Computed values

r²SCAN run on MgPb2ZnTe4 (space group Pmm2) finished: V/N = 38.6 A^3/atom
PBEsol run on CaAg2Se4 (space group I41/a), at 1 GPa finished: V/N = 23.3 A^3/atom
MACE-MPA-0 (machine-learned potential) run on InLaGe2O7 (space group C2/m) finished: V/N = 14.4 A^3/atom
EAM (force field) run on Al2W3Mo2Ta (space group C2) finished: V/N = 16.9 A^3/atom
r²SCAN run on GdCdAsO (space group P4/nmm) finished: V/N = 19.3 A^3/atom
MS-PBEl run on Sc4Sb2PSe (space group P4/mmm) finished: V/N = 22.8 A^3/atom
PBEsol run on NbW (space group R-3m) finished: V/N = 16.9 A^3/atom
PET-MAD-S 1.6 (machine-learned potential) run on Sn9Si2C (space group P3m1), uniaxial strain ε = -0.8% along [1-100] finished: V/N = 29.2 A^3/atom
PBEsol run on HgCd5S5Te (space group P3m1), 4 GPa finished: V/N = 24.6 A^3/atom
r²SCAN run on Ag3AsO3 (space group R3c), +0.75% equibiaxial strain in (0001) finished: V/N = 14.3 A^3/atom
PBEsol run on NiW3Zr2 (space group C2), 8 GPa finished: V/N = 16.1 A^3/atom
LDA run on Al3Pt2 (space group P63/mmc), 9 GPa finished: V/N = 15.7 A^3/atom
HSE06 run on InPtTi6 (space group Pm-3), 6 GPa finished: V/N = 16.1 A^3/atom
PET-OMat-S (machine-learned potential) run on InLa2O2 (space group I4/mmm) finished: V/N = 24.3 A^3/atom
r²SCAN run on TiRu4Al3 (space group Cmcm) finished: V/N = 13.6 A^3/atom
r²SCAN run on PbLi2GeS3Se (space group Cm), ordered Cm structure with 50% unlike-atom pairs finished: V/N = 21.7 A^3/atom